Relaxed structures from a DFT study of Nb on Zr's site next to Y on Zr's site in ZrO2 (P21/c)

They can include metastable forms and reference structures, such as a clean host or a free molecule. Learned potentials proposed many of the starting structures, and made any amorphous part.

A periodic cell (NbO96YZr46, charge +1, net moment 1 μB), relaxed in HSE06:
144
Lattice="-4.2653 -10.3944 -5.2491 4.2653 -10.3944 5.2491 -11.1837 5.1972 5.2491" pbc="T T T"
Zr -3.356 -10.181 -3.716
O -4.901 -9.031 -2.748
O -4.493 -11.713 -2.517
O -4.45 -6.497 -2.499
O -2.61 -14.691 -1.841
O -7.787 -9.513 -1.826
O -2.6 -9.499 -1.832
O -2.584 -4.276 -1.828
Zr -6.055 -10.589 -1.532
Zr -6.062 -5.435 -1.516
Zr -3.808 -13.208 -1.101
Zr -8.973 -8.016 -1.081
Zr -3.797 -8.016 -1.087
O -7.245 -12.094 -0.82
O -2.098 -12.096 -0.779
O -12.408 -6.895 -0.784
O -7.264 -6.9 -0.773
O -2.097 -6.891 -0.791
O -1.97 -17.25 -0.714
O -0.266 -19.584 -0.173
O -5.378 -14.309 -0.13
O -0.21 -14.321 -0.112
O -10.541 -9.134 -0.1
O -5.382 -9.13 -0.129
O -0.224 -9.129 -0.134
O -10.531 -3.937 -0.128
O -5.378 -3.949 -0.126
O -0.236 -3.918 -0.114
O -4.917 -11.652 0.113
O -10.079 -6.467 0.129
O -4.93 -6.467 0.119
O -3.035 -13.919 0.781
O -8.203 -8.694 0.799
O -3.045 -8.697 0.785
O -13.381 -3.483 0.786
O -8.204 -3.512 0.776
O -3.05 -3.453 0.781
Zr -1.197 -17.891 1.118
Zr -6.482 -12.769 1.086
Zr -1.347 -12.779 1.103
Zr -11.641 -7.579 1.107
Zr -6.495 -7.578 1.107
Zr -1.34 -7.569 1.09
Zr -11.641 -2.383 1.089
Zr -6.522 -2.402 1.093
Zr -1.332 -2.378 1.106
Zr -4.263 -15.374 1.521
Zr 0.941 -15.34 1.534
Zr -9.397 -10.18 1.528
Zr -4.241 -10.18 1.527
Zr 0.899 -10.195 1.519
Zr -9.409 -4.985 1.53
Zr -4.258 -4.976 1.523
Zr 0.887 -4.976 1.528
Zr -4.359 0.133 1.581
O -7.686 -11.289 1.824
O -2.54 -11.305 1.849
O -12.85 -6.096 1.84
O -7.702 -6.099 1.847
O -2.589 -6.099 1.824
O -7.689 -0.901 1.845
O -2.538 -0.823 1.765
O -2.57 -16.586 1.852
O -5.818 -14.262 2.492
O -0.669 -14.259 2.513
O -10.957 -9.052 2.506
O -5.809 -9.065 2.504
O -0.652 -9.102 2.463
O -10.977 -3.865 2.494
O -5.832 -3.857 2.508
O -0.68 -3.826 2.502
O -5.853 1.334 2.547
O -10.513 -11.743 2.738
O -5.358 -11.735 2.737
O -0.278 -6.451 2.666
O -10.503 -1.34 2.738
O -5.372 -16.932 2.755
O -0.191 -11.733 2.76
O -10.517 -6.528 2.754
O -5.371 -6.527 2.751
O -5.371 -1.334 2.75
O -8.635 -14.691 3.403
O -3.482 -14.703 3.4
O -8.639 -9.505 3.426
O -3.475 -9.497 3.416
O -8.644 -4.298 3.416
O -3.503 -4.292 3.405
O -8.653 0.882 3.43
O 1.796 -9.615 3.47
Zr -6.934 -15.818 3.722
Zr -12.066 -10.593 3.722
Zr -6.93 -10.62 3.718
Zr -1.775 -10.608 3.737
Zr -12.083 -5.414 3.73
Zr -6.938 -5.413 3.726
Zr -1.808 -5.405 3.716
Zr -12.065 -0.219 3.723
Zr -6.959 -0.219 3.752
Zr -9.834 -13.222 4.13
Zr -4.695 -13.218 4.138
Zr 0.433 -13.228 4.142
Zr -9.832 -8.009 4.148
Zr -4.689 -8.018 4.147
Y 0.467 -7.944 4.114
Zr -9.849 -2.819 4.148
Zr -4.7 -2.82 4.163
Zr -9.833 2.376 4.162
O -8.119 -12.12 4.441
O 2.23 -12.067 4.394
O -2.987 -12.101 4.459
O -8.137 -6.884 4.479
O -2.983 -6.911 4.455
O -8.141 -1.714 4.478
O -6.268 -9.133 5.126
O -6.267 -3.934 5.14
O -1.116 -9.187 5.225
O -10.948 -1.259 5.348
O -10.982 3.958 5.342
O -5.801 -11.664 5.365
O -0.655 -11.705 5.374
O -10.842 -11.647 5.39
O -10.946 -6.458 5.385
O -5.798 -6.466 5.388
O -0.7 -6.426 5.396
O -5.81 -1.268 5.373
O -9.069 -8.658 6.049
O -3.945 -8.695 6.043
O -3.93 -3.495 6.032
O -9.091 1.716 6.041
O -9.102 -3.495 6.073
O 1.32 -8.747 6.163
Zr -7.352 -7.584 6.346
Zr -2.235 -7.585 6.354
Zr -7.388 -2.387 6.362
Zr -5.132 -10.185 6.771
Zr -5.133 -4.971 6.776
O -8.549 -11.271 7.082
O -8.52 -6.067 7.125
O -3.449 -6.108 7.094
O -8.592 -0.905 7.099
O -6.686 -9.046 7.755
O -6.731 -3.899 7.77
O -6.295 -6.496 8.046
Nb -7.834 -5.455 8.976

A periodic cell (NbO96YZr46), relaxed in HSE06:
144
Lattice="-4.2653 -10.3944 -5.2491 4.2653 -10.3944 5.2491 -11.1837 5.1972 5.2491" pbc="T T T"
Zr -3.364 -10.184 -3.723
O -4.915 -9.064 -2.755
O -4.465 -11.723 -2.507
O -4.482 -6.524 -2.495
O -2.61 -14.7 -1.834
O -7.772 -9.524 -1.8
O -2.597 -9.492 -1.84
O -2.592 -4.283 -1.842
Zr -6.053 -10.613 -1.527
Zr -6.061 -5.423 -1.522
Zr -3.803 -13.212 -1.099
Zr -8.965 -8.018 -1.092
Zr -3.808 -8.018 -1.101
O -7.251 -12.099 -0.788
O -2.091 -12.096 -0.785
O -12.41 -6.894 -0.781
O -7.256 -6.904 -0.788
O -2.105 -6.89 -0.788
O -1.991 -17.263 -0.744
O -0.255 -19.616 -0.194
O -5.381 -14.3 -0.13
O -0.22 -14.332 -0.113
O -10.537 -9.131 -0.109
O -5.38 -9.125 -0.128
O -0.221 -9.131 -0.14
O -10.528 -3.934 -0.125
O -5.376 -3.931 -0.129
O -0.23 -3.936 -0.118
O -4.919 -11.65 0.117
O -10.077 -6.462 0.125
O -4.931 -6.459 0.122
O -3.047 -13.892 0.79
O -8.206 -8.684 0.803
O -3.045 -8.699 0.78
O -13.374 -3.496 0.781
O -8.198 -3.49 0.792
O -3.035 -3.484 0.757
Zr -1.353 -17.958 1.112
Zr -6.488 -12.771 1.092
Zr -1.346 -12.774 1.103
Zr -11.639 -7.578 1.104
Zr -6.493 -7.577 1.102
Zr -1.342 -7.573 1.094
Zr -11.647 -2.384 1.088
Zr -6.489 -2.371 1.098
Zr -1.332 -2.382 1.119
Zr -4.266 -15.364 1.526
Zr 0.905 -15.38 1.525
Zr -9.398 -10.175 1.525
Zr -4.244 -10.175 1.525
Zr 0.904 -10.191 1.509
Zr -9.399 -4.976 1.523
Zr -4.254 -4.972 1.518
Zr 0.888 -4.988 1.531
Zr -4.255 0.229 1.534
O -2.554 -16.486 1.846
O -7.691 -11.288 1.83
O -2.543 -11.302 1.842
O -12.846 -6.095 1.837
O -7.695 -6.092 1.836
O -2.594 -6.11 1.831
O -7.693 -0.893 1.838
O -2.541 -0.917 1.836
O -5.827 -14.258 2.5
O -0.671 -14.257 2.511
O -10.959 -9.053 2.504
O -5.818 -9.062 2.5
O -0.652 -9.109 2.455
O -10.973 -3.862 2.491
O -5.829 -3.86 2.5
O -0.678 -3.835 2.504
O -5.828 1.341 2.536
O -10.511 -11.742 2.736
O -5.36 -11.731 2.743
O -0.191 -11.736 2.746
O -10.514 -6.529 2.749
O -0.279 -6.457 2.671
O -10.511 -1.336 2.738
O -5.37 -1.335 2.746
O -5.372 -16.924 2.755
O -5.373 -6.528 2.752
O -8.641 -14.689 3.405
O -3.495 -14.691 3.42
O 1.804 -9.616 3.42
O -8.643 -9.507 3.422
O -3.486 -9.495 3.412
O -8.646 -4.304 3.417
O -3.495 -4.281 3.395
O -8.644 0.888 3.424
Zr -6.938 -15.814 3.722
Zr -12.066 -10.611 3.73
Zr -6.935 -10.623 3.72
Zr -1.773 -10.605 3.733
Zr -12.081 -5.413 3.721
Zr -6.936 -5.414 3.725
Zr -1.805 -5.407 3.717
Zr -12.078 -0.222 3.722
Zr -6.932 -0.218 3.73
Zr -9.855 -13.221 4.141
Zr 0.436 -13.225 4.136
Zr -9.839 -8.016 4.148
Zr -4.692 -8.017 4.148
Zr -9.845 -2.814 4.143
Zr -4.699 -2.81 4.148
Zr -4.69 -13.209 4.152
Y 0.455 -7.976 4.154
Zr -9.835 2.37 4.166
O -8.129 -12.116 4.446
O 2.224 -12.057 4.403
O -2.98 -12.091 4.465
O -8.139 -6.895 4.467
O -3.001 -6.898 4.458
O -8.134 -1.71 4.464
O -6.272 -9.135 5.124
O -6.265 -3.931 5.127
O -1.188 -9.179 5.192
O -10.949 -1.27 5.349
O -10.885 -11.68 5.39
O -5.808 -11.66 5.369
O -0.626 -11.679 5.363
O -10.943 -6.463 5.376
O -5.811 -6.465 5.39
O -0.721 -6.407 5.396
O -5.807 -1.264 5.371
O -10.98 3.935 5.353
O -9.08 -8.685 6.041
O -3.957 -8.683 6.046
O -3.934 -3.5 6.033
O -9.09 1.713 6.044
O 1.249 -8.718 6.13
O -9.093 -3.496 6.053
Zr -7.367 -7.597 6.341
Zr -2.232 -7.585 6.353
Zr -7.384 -2.383 6.351
Zr -5.132 -10.18 6.774
Zr -5.135 -4.969 6.776
O -8.566 -11.287 7.083
O -8.526 -6.085 7.109
O -3.455 -6.109 7.101
O -8.586 -0.903 7.089
O -6.691 -9.048 7.754
O -6.731 -3.894 7.756
O -6.303 -6.498 8.05
Nb -7.84 -5.456 8.969

A periodic cell (NbO96YZr46, charge -1, net moment 1 μB), relaxed in HSE06:
144
Lattice="-4.2653 -10.3944 -5.2491 4.2653 -10.3944 5.2491 -11.1837 5.1972 5.2491" pbc="T T T"
Zr -3.358 -10.179 -3.72
O -4.939 -9.07 -2.728
O -4.482 -11.73 -2.482
O -4.482 -6.545 -2.51
O -2.607 -14.697 -1.835
O -7.758 -9.498 -1.841
O -2.598 -9.503 -1.83
O -2.625 -4.339 -1.825
Zr -6.048 -10.618 -1.524
Zr -6.046 -5.419 -1.536
Zr -3.804 -13.212 -1.094
Zr -8.959 -8.017 -1.102
Zr -3.81 -8.024 -1.1
O -2.09 -17.321 -0.809
O -7.253 -12.101 -0.793
O -2.096 -12.09 -0.783
O -12.391 -6.909 -0.799
O -7.246 -6.907 -0.801
O -2.096 -6.921 -0.795
O -5.377 -14.323 -0.122
O -0.237 -14.314 -0.125
O -10.526 -9.136 -0.124
O -5.388 -9.135 -0.117
O -0.212 -9.145 -0.1
O -0.227 -3.951 -0.117
O -10.518 -3.937 -0.12
O -5.395 -3.944 -0.118
O -0.17 -19.453 -0.049
O -4.925 -11.66 0.129
O -10.067 -6.465 0.12
O -4.919 -6.469 0.111
O -3.044 -13.881 0.794
O -8.201 -8.689 0.789
O -3.064 -8.694 0.79
O -13.297 -3.517 0.79
O -8.203 -3.485 0.797
O -3.07 -3.519 0.823
Zr -1.327 -17.983 1.092
Zr -6.495 -12.776 1.099
Zr -1.32 -12.751 1.101
Zr -11.644 -7.58 1.094
Zr -6.491 -7.581 1.091
Zr -1.347 -7.585 1.1
Zr -11.63 -2.381 1.104
Zr -6.492 -2.378 1.096
Zr -1.349 -2.388 1.094
Zr -4.242 -15.365 1.525
Zr 0.902 -15.369 1.524
Zr -9.403 -10.177 1.528
Zr -4.254 -10.179 1.532
Nb 0.888 -10.151 1.537
Zr -9.397 -4.981 1.525
Zr -4.261 -4.99 1.525
Zr 0.9 -4.978 1.52
Zr -4.248 0.22 1.521
O -2.543 -16.485 1.822
O -7.693 -11.29 1.831
O -2.56 -11.3 1.841
O -12.829 -6.1 1.844
O -7.682 -6.082 1.813
O -2.547 -6.1 1.836
O -7.693 -0.888 1.83
O -2.543 -0.895 1.836
O -5.816 -14.255 2.504
O -0.673 -14.258 2.496
O -10.971 -9.055 2.502
O -5.829 -9.061 2.503
O -0.758 -9.059 2.496
O -10.964 -3.865 2.515
O -5.823 -3.864 2.503
O -0.67 -3.872 2.508
O -5.822 1.334 2.503
O -5.356 -16.929 2.746
O -5.369 -11.73 2.75
O -0.213 -11.724 2.737
O -10.502 -6.531 2.742
O -5.363 -6.542 2.733
O -0.216 -6.53 2.742
O -10.507 -1.339 2.748
O -5.366 -1.335 2.745
O -10.509 -11.703 2.751
O 1.485 -9.52 3.344
O -8.634 -14.704 3.421
O -3.493 -14.702 3.419
O -8.642 -9.507 3.407
O -3.509 -9.512 3.425
O -8.638 -4.312 3.414
O -3.503 -4.317 3.428
O -8.647 0.894 3.415
Zr -6.931 -15.811 3.723
Zr -12.082 -10.613 3.727
Zr -6.931 -10.608 3.725
Zr -1.775 -10.609 3.711
Zr -12.069 -5.422 3.731
Zr -6.929 -5.421 3.716
Zr -1.789 -5.413 3.721
Zr -12.084 -0.226 3.722
Zr -6.941 -0.219 3.718
Zr 0.427 -8.004 4.14
Zr -4.696 -2.822 4.15
Zr -9.858 2.391 4.144
Zr -9.825 -13.205 4.157
Zr -4.688 -13.209 4.152
Zr 0.462 -13.219 4.162
Zr -9.839 -8.015 4.15
Zr -4.697 -8.016 4.151
Zr -9.841 -2.826 4.153
O -8.108 -6.936 4.414
O 2.141 -12.199 4.496
O -8.124 -12.093 4.463
O -2.982 -12.103 4.457
O -2.979 -6.912 4.452
O -8.134 -1.713 4.452
O -6.259 -9.134 5.128
O -1.123 -9.125 5.135
O -6.264 -3.934 5.117
O -5.799 -6.452 5.34
O -5.797 -11.657 5.372
O -0.659 -11.657 5.37
O -10.953 -11.635 5.367
O -10.927 -6.457 5.362
O -0.661 -6.452 5.371
O -10.954 -1.275 5.371
O -5.808 -1.268 5.371
O -10.909 3.891 5.426
O -9.076 -8.723 6.021
O -3.94 -8.68 6.048
O 1.23 -8.71 6.016
O -9.097 -3.511 6.037
O -3.931 -3.492 6.036
O -9.07 1.687 6.035
Zr -7.389 -7.555 6.342
Zr -2.228 -7.574 6.349
Zr -7.372 -2.378 6.347
Zr -5.144 -10.166 6.779
Zr -5.136 -4.985 6.771
O -8.648 -6.121 6.971
O -8.577 -11.304 7.084
O -3.404 -6.073 7.071
O -8.578 -0.902 7.082
O -6.645 -3.802 7.725
O -6.726 -9.075 7.757
O -6.185 -6.575 7.928
Y -7.825 -5.383 8.966

A periodic cell (NbO96YZr46, charge +1, net moment 1 μB), relaxed in DD-r2SCAN (20.6% exact exchange):
144
Lattice="-4.2734 -10.3983 -5.2344 4.2734 -10.3983 5.2344 -11.1317 5.1992 5.2344" pbc="T T T"
Zr -3.364 -10.188 -3.707
O -4.909 -9.029 -2.735
O -4.485 -11.718 -2.518
O -4.436 -6.499 -2.498
O -2.629 -14.722 -1.814
O -7.793 -9.547 -1.793
O -2.621 -9.528 -1.806
O -2.6 -4.3 -1.802
Zr -6.045 -10.586 -1.528
Zr -6.048 -5.43 -1.512
Zr -3.805 -13.207 -1.099
Zr -8.952 -8.014 -1.078
Zr -3.792 -8.012 -1.084
O -7.209 -12.125 -0.841
O -2.078 -12.125 -0.802
O -12.357 -6.923 -0.806
O -7.228 -6.927 -0.792
O -2.075 -6.918 -0.812
O -1.944 -17.284 -0.736
O -0.274 -19.591 -0.165
O -5.372 -14.317 -0.123
O -0.219 -14.326 -0.106
O -10.52 -9.138 -0.095
O -5.376 -9.134 -0.122
O -0.231 -9.134 -0.127
O -10.511 -3.94 -0.121
O -5.371 -3.949 -0.119
O -0.245 -3.919 -0.108
O -4.896 -11.653 0.105
O -10.043 -6.465 0.122
O -4.908 -6.465 0.112
O -3.04 -13.899 0.798
O -8.197 -8.668 0.822
O -3.052 -8.674 0.803
O -13.361 -3.454 0.807
O -8.199 -3.485 0.796
O -3.056 -3.428 0.801
Zr -1.18 -17.896 1.112
Zr -6.459 -12.778 1.083
Zr -1.338 -12.788 1.099
Zr -11.604 -7.585 1.103
Zr -6.472 -7.585 1.104
Zr -1.331 -7.576 1.087
Zr -11.603 -2.387 1.086
Zr -6.499 -2.408 1.09
Zr -1.327 -2.379 1.102
Zr -4.246 -15.384 1.517
Zr 0.944 -15.346 1.529
Zr -9.366 -10.188 1.523
Zr -4.226 -10.188 1.522
Zr 0.901 -10.204 1.514
Zr -9.379 -4.991 1.525
Zr -4.242 -4.981 1.519
Zr 0.889 -4.98 1.522
Zr -4.343 0.126 1.576
O -2.507 -0.79 1.735
O -2.538 -16.568 1.827
O -7.64 -11.265 1.797
O -2.51 -11.285 1.821
O -12.787 -6.067 1.809
O -7.654 -6.073 1.819
O -2.557 -6.074 1.796
O -7.642 -0.874 1.818
O -5.8 -14.265 2.492
O -0.665 -14.261 2.512
O -10.924 -9.051 2.503
O -5.791 -9.065 2.503
O -0.65 -9.105 2.462
O -10.945 -3.862 2.493
O -5.814 -3.856 2.508
O -0.678 -3.825 2.5
O -5.831 1.338 2.543
O -5.338 -16.941 2.741
O -10.465 -11.75 2.723
O -5.326 -11.74 2.722
O -0.173 -11.739 2.744
O -10.47 -6.532 2.739
O -5.337 -6.531 2.736
O -0.26 -6.455 2.651
O -10.456 -1.342 2.723
O -5.342 -1.34 2.737
O -8.617 -14.723 3.417
O -3.477 -14.73 3.413
O -8.622 -9.534 3.44
O -3.471 -9.525 3.427
O -8.627 -4.325 3.43
O -3.5 -4.321 3.419
O -8.636 0.857 3.444
O 1.785 -9.643 3.482
Zr -6.898 -15.817 3.711
Zr -12.017 -10.59 3.71
Zr -6.895 -10.617 3.708
Zr -1.755 -10.606 3.725
Zr -12.034 -5.409 3.718
Zr -6.902 -5.408 3.716
Zr -1.785 -5.401 3.705
Zr -12.014 -0.212 3.712
Zr -6.925 -0.214 3.742
Zr -9.79 -13.22 4.118
Zr -4.668 -13.216 4.126
Zr 0.449 -13.225 4.131
Zr -9.791 -8.005 4.135
Zr -4.661 -8.015 4.135
Y 0.484 -7.945 4.095
Zr -9.808 -2.813 4.137
Zr -9.792 2.384 4.149
Zr -4.672 -2.816 4.152
O -8.061 -12.15 4.406
O -2.945 -12.129 4.425
O 2.257 -12.094 4.361
O -8.078 -6.911 4.443
O -2.937 -6.939 4.419
O -8.082 -1.741 4.444
O -6.237 -9.137 5.118
O -6.238 -3.937 5.134
O -1.097 -9.19 5.212
O -5.758 -11.664 5.343
O -10.889 -1.254 5.326
O -10.925 3.966 5.318
O -0.627 -11.705 5.353
O -10.782 -11.642 5.366
O -10.888 -6.456 5.361
O -5.753 -6.465 5.365
O -0.667 -6.427 5.376
O -5.766 -1.265 5.351
O -3.928 -8.671 6.048
O -3.916 -3.469 6.039
O -9.064 1.749 6.047
O -9.041 -8.63 6.055
O -9.073 -3.467 6.081
O 1.322 -8.721 6.168
Zr -7.306 -7.589 6.329
Zr -2.202 -7.592 6.335
Zr -7.342 -2.392 6.344
Zr -5.093 -10.192 6.751
Zr -5.094 -4.979 6.757
O -8.477 -11.246 7.039
O -3.393 -6.082 7.051
O -8.452 -6.042 7.084
O -8.52 -0.874 7.053
O -6.645 -9.046 7.739
O -6.694 -3.9 7.758
O -6.238 -6.5 8.014
Nb -7.773 -5.447 8.95

A periodic cell (NbO96YZr46), relaxed in DD-r2SCAN (20.6% exact exchange):
144
Lattice="-4.2734 -10.3983 -5.2344 4.2734 -10.3983 5.2344 -11.1317 5.1992 5.2344" pbc="T T T"
Zr -3.37 -10.193 -3.712
O -4.919 -9.065 -2.74
O -4.454 -11.731 -2.507
O -4.47 -6.529 -2.494
O -2.629 -14.734 -1.804
O -7.776 -9.555 -1.771
O -2.615 -9.522 -1.812
O -2.608 -4.309 -1.815
Zr -6.04 -10.612 -1.522
Zr -6.047 -5.419 -1.518
Zr -3.798 -13.212 -1.096
Zr -8.944 -8.016 -1.089
Zr -3.803 -8.015 -1.097
O -1.959 -17.307 -0.771
O -7.215 -12.129 -0.807
O -2.069 -12.128 -0.806
O -12.358 -6.924 -0.802
O -7.219 -6.934 -0.809
O -2.082 -6.918 -0.808
O -0.263 -19.624 -0.182
O -5.374 -14.307 -0.122
O -0.228 -14.339 -0.106
O -10.514 -9.137 -0.102
O -5.372 -9.131 -0.12
O -0.228 -9.137 -0.132
O -10.506 -3.937 -0.117
O -5.368 -3.934 -0.121
O -0.237 -3.939 -0.112
O -4.897 -11.652 0.11
O -10.039 -6.462 0.119
O -4.909 -6.459 0.116
O -3.054 -13.87 0.81
O -8.198 -8.661 0.823
O -3.051 -8.677 0.801
O -13.352 -3.47 0.802
O -8.19 -3.466 0.813
O -3.039 -3.462 0.776
Zr -1.342 -17.971 1.107
Zr -6.464 -12.782 1.09
Zr -1.336 -12.785 1.1
Zr -11.6 -7.585 1.102
Zr -6.468 -7.585 1.099
Zr -1.331 -7.581 1.092
Zr -11.608 -2.39 1.086
Zr -6.465 -2.378 1.096
Zr -1.323 -2.388 1.114
Zr -4.249 -15.375 1.522
Zr 0.908 -15.39 1.522
Zr -9.367 -10.184 1.521
Zr -4.228 -10.184 1.522
Zr 0.906 -10.201 1.507
Zr -9.368 -4.983 1.52
Zr -4.238 -4.979 1.515
Zr 0.891 -4.994 1.527
Zr -4.239 0.223 1.531
O -2.517 -16.464 1.815
O -7.643 -11.265 1.804
O -2.511 -11.281 1.814
O -12.782 -6.069 1.809
O -7.647 -6.067 1.809
O -2.56 -6.087 1.805
O -7.645 -0.868 1.812
O -2.51 -0.892 1.811
O -5.808 -14.261 2.501
O -0.666 -14.26 2.512
O -10.926 -9.055 2.503
O -5.8 -9.063 2.501
O -0.649 -9.112 2.456
O -10.939 -3.861 2.492
O -5.811 -3.859 2.501
O -0.673 -3.835 2.504
O -5.809 1.343 2.535
O -5.338 -16.933 2.742
O -10.462 -11.75 2.722
O -5.327 -11.738 2.729
O -0.172 -11.742 2.732
O -10.465 -6.534 2.735
O -5.339 -6.533 2.739
O -0.26 -6.463 2.659
O -10.463 -1.339 2.725
O -5.336 -1.339 2.733
O -8.622 -14.721 3.42
O -3.49 -14.724 3.434
O 1.793 -9.647 3.437
O -8.624 -9.536 3.435
O -3.482 -9.525 3.425
O -8.627 -4.333 3.432
O -3.491 -4.308 3.409
O -8.626 0.861 3.439
Zr -6.901 -15.814 3.712
Zr -12.016 -10.611 3.72
Zr -6.899 -10.621 3.71
Zr -1.752 -10.604 3.723
Zr -12.031 -5.41 3.711
Zr -6.9 -5.41 3.715
Zr -1.782 -5.404 3.708
Zr -12.027 -0.217 3.712
Zr -6.896 -0.214 3.721
Zr -9.811 -13.22 4.132
Zr -4.662 -13.209 4.141
Zr 0.453 -13.224 4.126
Zr -9.796 -8.014 4.137
Zr -4.664 -8.015 4.138
Y 0.47 -7.977 4.141
Zr -9.802 -2.811 4.133
Zr -4.671 -2.807 4.139
Zr -9.792 2.376 4.153
O -8.071 -12.146 4.413
O -2.937 -12.122 4.431
O 2.253 -12.086 4.37
O -8.08 -6.923 4.433
O -2.955 -6.927 4.424
O -8.074 -1.738 4.431
O -6.241 -9.141 5.117
O -6.236 -3.935 5.123
O -1.17 -9.185 5.183
O -5.764 -11.663 5.348
O -0.597 -11.68 5.343
O -10.889 -1.266 5.329
O -10.922 3.942 5.33
O -10.825 -11.677 5.369
O -10.884 -6.462 5.354
O -5.765 -6.465 5.368
O -0.691 -6.406 5.376
O -5.763 -1.262 5.35
O -9.049 -8.66 6.048
O -3.919 -3.475 6.042
O -3.94 -8.661 6.053
O 1.248 -8.693 6.139
O -9.063 -3.47 6.062
O -9.062 1.744 6.052
Zr -7.321 -7.604 6.325
Zr -2.199 -7.592 6.335
Zr -7.337 -2.389 6.335
Zr -5.092 -10.189 6.755
Zr -5.096 -4.977 6.759
O -8.495 -11.264 7.042
O -8.512 -0.873 7.045
O -8.455 -6.059 7.069
O -3.399 -6.085 7.06
O -6.65 -9.05 7.739
O -6.694 -3.897 7.747
O -6.245 -6.504 8.02
Nb -7.777 -5.45 8.946

A periodic cell (NbO96YZr46, charge -1, net moment 1 μB), relaxed in DD-r2SCAN (20.6% exact exchange):
144
Lattice="-4.2734 -10.3983 -5.2344 4.2734 -10.3983 5.2344 -11.1317 5.1992 5.2344" pbc="T T T"
Zr -3.364 -10.187 -3.708
O -4.943 -9.068 -2.713
O -4.472 -11.735 -2.481
O -4.472 -6.548 -2.508
O -2.625 -14.727 -1.805
O -7.762 -9.526 -1.812
O -2.616 -9.532 -1.8
O -2.646 -4.368 -1.794
Zr -6.035 -10.615 -1.519
Zr -6.033 -5.414 -1.529
Zr -3.799 -13.21 -1.089
Zr -8.939 -8.013 -1.097
Zr -3.805 -8.02 -1.096
O -2.069 -17.353 -0.83
O -7.216 -12.13 -0.813
O -2.075 -12.12 -0.802
O -12.341 -6.935 -0.816
O -7.211 -6.934 -0.818
O -2.074 -6.949 -0.815
O -5.37 -14.33 -0.114
O -0.243 -14.321 -0.117
O -10.503 -9.14 -0.115
O -5.38 -9.139 -0.109
O -0.218 -9.15 -0.091
O -0.233 -3.954 -0.107
O -10.496 -3.939 -0.112
O -5.388 -3.946 -0.11
O -0.176 -19.462 -0.043
O -4.903 -11.661 0.123
O -10.03 -6.463 0.115
O -4.897 -6.467 0.106
O -3.051 -13.861 0.815
O -8.193 -8.664 0.811
O -3.071 -8.668 0.811
O -13.275 -3.49 0.812
O -8.195 -3.459 0.818
O -3.08 -3.486 0.848
Zr -1.319 -17.993 1.091
Zr -6.471 -12.784 1.098
Zr -1.312 -12.761 1.1
Zr -11.604 -7.586 1.093
Zr -6.467 -7.587 1.091
Zr -1.338 -7.59 1.098
Zr -11.59 -2.385 1.103
Zr -6.468 -2.382 1.094
Zr -1.339 -2.393 1.092
Zr -4.227 -15.375 1.522
Zr 0.903 -15.379 1.522
Zr -9.372 -10.184 1.526
Zr -4.238 -10.186 1.529
Nb 0.89 -10.157 1.537
Zr -9.365 -4.986 1.522
Zr -4.245 -4.994 1.522
Zr 0.902 -4.984 1.518
Zr -4.232 0.216 1.518
O -2.511 -16.464 1.797
O -7.645 -11.266 1.804
O -2.528 -11.278 1.815
O -12.767 -6.076 1.818
O -7.635 -6.056 1.788
O -2.513 -6.072 1.809
O -7.645 -0.861 1.804
O -2.508 -0.866 1.807
O -5.798 -14.256 2.505
O -0.67 -14.261 2.497
O -10.938 -9.054 2.504
O -5.809 -9.06 2.504
O -0.757 -9.053 2.499
O -10.931 -3.862 2.517
O -5.804 -3.861 2.503
O -0.666 -3.868 2.509
O -5.803 1.339 2.505
O -5.323 -16.936 2.733
O -10.46 -11.707 2.739
O -5.336 -11.735 2.737
O -0.197 -11.731 2.725
O -10.454 -6.534 2.731
O -5.33 -6.544 2.721
O -0.197 -6.532 2.729
O -10.459 -1.339 2.735
O -5.332 -1.336 2.732
O -8.614 -14.733 3.434
O -3.488 -14.732 3.432
O 1.47 -9.554 3.357
O -8.623 -9.534 3.422
O -3.504 -9.541 3.439
O -8.618 -4.337 3.426
O -3.499 -4.344 3.442
O -8.626 0.872 3.428
Zr -6.896 -15.811 3.714
Zr -12.032 -10.611 3.718
Zr -6.896 -10.605 3.716
Zr -1.755 -10.607 3.703
Zr -12.019 -5.417 3.723
Zr -6.895 -5.416 3.709
Zr -1.769 -5.408 3.712
Zr -12.035 -0.219 3.714
Zr -6.905 -0.212 3.71
Zr -9.784 -13.203 4.147
Zr -4.66 -13.207 4.142
Zr -9.795 -8.011 4.141
Zr -4.668 -8.012 4.14
Zr 0.439 -8.001 4.13
Zr -9.797 -2.82 4.144
Zr -4.667 -2.816 4.139
Zr -9.815 2.399 4.135
Zr 0.475 -13.216 4.151
O -8.064 -12.121 4.43
O -2.938 -12.132 4.424
O -8.05 -6.962 4.382
O -2.935 -6.939 4.419
O -8.075 -1.736 4.419
O 2.175 -12.234 4.459
O -6.229 -9.138 5.122
O -1.107 -9.13 5.13
O -6.232 -3.936 5.11
O -0.629 -11.658 5.349
O -10.894 -11.637 5.347
O -10.871 -6.452 5.346
O -5.754 -6.45 5.321
O -5.762 -1.264 5.35
O -5.751 -11.657 5.352
O -0.632 -6.452 5.351
O -10.894 -1.271 5.351
O -10.85 3.897 5.405
O -9.045 -8.697 6.03
O 1.231 -8.686 6.021
O -9.06 -3.488 6.04
O -3.914 -3.465 6.042
O -9.038 1.713 6.041
O -3.924 -8.656 6.053
Zr -7.341 -7.56 6.327
Zr -2.197 -7.581 6.333
Zr -7.325 -2.383 6.33
Zr -5.104 -10.174 6.761
Zr -5.096 -4.989 6.753
O -8.572 -6.094 6.931
O -8.506 -11.279 7.044
O -3.349 -6.048 7.03
O -8.508 -0.876 7.043
O -6.684 -9.073 7.743
O -6.601 -3.799 7.711
O -6.129 -6.577 7.903
Y -7.767 -5.38 8.944
